DFT results

## Cs2SiZn (space group Cmcm)
PET-MAD-S 1.6 (machine-learned potential) results
formation energy: -0.08 eV atom⁻¹

## InNi8CuSn2 (space group P3m1)
AM05 results
remark: doubtful: it includes the strain energy of another functional's geometry
formation energy: -0.12 eV atom⁻¹